We ran rev-vdW-DF2 on Mo(C6H6)2 adsorbed on Mo(110) with an O precoverage of 11.4 nm⁻² (lateral cell area: 1.75 nm²) (remark: includes a transfer of charge that depends on the cell, and is probably overstated; the layer has a lower arrangement that the search missed) and found that its Mo-C bond length within the adsorbate is 2.28 Å and its longest C-C bond length within the adsorbate is 1.43 Å.